1. In-As bond oxidation by H2O2 + H3O⁺ (aqueous, In(OH)2(H2O)-AsH2 cluster as a model for InAs), +3 explicit H2O, [preassociated etchant] = 1 M, stepwise oxidation: r²SCAN-D4/SMD//B3LYP-D4 (remark: this method missed its lab check; includes the metal's uptake of water; the metal may hold too few waters) ΔG_TS1 vs. separate reactants (As-O forms, O-O breaks, 25 °C) -10.6 kJ mol⁻¹, ΔG‡(TS2) with respect to the separated reactants for In–O bond formation at 25 °C -315.5 kJ mol⁻¹, Gibbs energy of the second intermediate relative to the separated reactants (with the bond whole and a new group other than water on the metal after the oxidant has split, 25 °C) -334.7 kJ/mol
2. the aqueous oxidation of the Ge-Si bond of Ge(OH)3-SiH3 (a cluster model of SiGe) by H2O2 with HCl, 3 further explicit waters, etchant at 1 mol/L, its parts already together, multistep oxidation: LC-ωPBE-D3(BJ)/SMD//B3LYP-D4 (remark: this method missed its lab check; no saddle was found, so a constrained structure stands in for it) Gibbs energy of the first transition state relative to the separated reactants (Si-O forms, Ge-Si breaks and H transfer, 25 °C) 28.5 kJ/mol, Gibbs free energy of TS3 (Si-O bond cleavage) relative to the separated reactants at 25 °C 31.0 kJ mol⁻¹